DFT (PBEsol) gives aluminium nitride a calculated smallest direct gap of 4.113 eV. In the lab, AlN (P63mc) shows a band gap of 6.2 eV (adamantine, 300 K).
DFT (PBE) predicts that the point defect V_O (q = 0) (site 3 of 6) in ordered Hf0.75Zr0.25O2 (space group No. 38) (24-atom simulation cell, with respect to the elemental phases) (remark: doubtful: it includes the strain energy of another functional's geometry) has a defect formation energy of 5.95 eV.
PET-OMat-S (machine-learned potential) gives Pt6Ag5Au (space group No. 139) a bulk modulus of 144 GPa.
DFT (PBE) predicts that the point defect Fe_Ga in a sheet of gallium monosulfide (sublattice concentration 1/18) has a substitution energy of 1.91 eV.
PBE+D3(BJ) predicts that the point defect Cr_W in WVS4 (space group No. 187) (sublattice concentration 1/4) has a substitution energy of 0.57 eV.
DFT (PBE) gives the point defect V_Ta (q = 0) in TaMo (space group No. 65) (Ta-rich limit, 32-atom supercell) (remark: doubtful: it includes the strain energy of another functional's geometry) a defect formation energy of 3.34 eV.
r²SCAN+D3(BJ) gives the point defect Bi_Te (site 3 of 8) in ZrMo3Te8 (space group No. 6) (sublattice concentration 1/16) a density of states within about 0.4 eV of the Fermi level of 0.470 states/eV per atom.
hybrid DFT (HSE06) gives zinc monoxide (space group No. 139) (at a (001) biaxial strain of -0.8%) a calculated widest gap near the Fermi level of 2.648 eV and a calculated gap between filled and empty levels of 2.648 eV. Measurements on unstrained ZnO (hexagonal) find a band gap of 3.3 eV (4 K, direct).
DFT (PBE) gives Mn3Pd3SiGe2 (space group P-62m) a density of states within about 0.4 eV of the Fermi level of 0.429 states/eV per atom, a spin polarisation near the Fermi level of -55.48 % and a largest spin moment on one atom of 3.123 μB.
PW91 gives the (001) surface of hafnium oxysulfide (space group No. 198) (film thickness 11.3 Å) (remark: doubtful: it includes the strain energy of another functional's geometry) a surface energy of 1.62 J/m².
DFT (PBEsol) predicts that ordered KMg0.5Zn0.5F3 (space group No. 225) has an energy of mixing from KMgF3 and KZnF3 in the Pm-3m structure of 1.502 meV/atom.
DFT (PBE) predicts that the (11-20) surface of LuY2Ni3Sb3 (space group No. 156) (film thickness 9.0 Å) has an electron affinity of 3.48 eV.
MACE-MPA-0 (machine-learned potential) gives the (010) surface of NbTiO4 (space group No. 65) (film thickness 13.6 Å) a surface energy of 0.43 J/m².
DFT (PBE) gives the (001) surface of LiCoAs (space group No. 129) (film thickness 12.3 Å) a mean distance to the nearest neighbour of 2.462 Å, a distance between the film's outermost nuclei of 9.953 Å and a shortest distance between two atoms of 2.344 Å.
DFT (PBEsol) predicts that In2Ga2AlP5 (space group Cm) has a hole mass (harmonic mean over directions) of 0.214 m_e, a shear modulus (Hill average) of 41.60 GPa, a Young's modulus (Hill average) of 105.8 GPa, a Poisson's ratio (Hill average) of 0.272 and a Vickers hardness (empirical estimate) of 6.281 GPa.
MS2 gives the (100) surface of Sc2O3 (space group C2/m) (11.3 Å film) a calculated band gap of 4.22 eV. Measurements on bulk Sc2O3 (Ia-3) find a band gap of 5.9 eV (single crystal).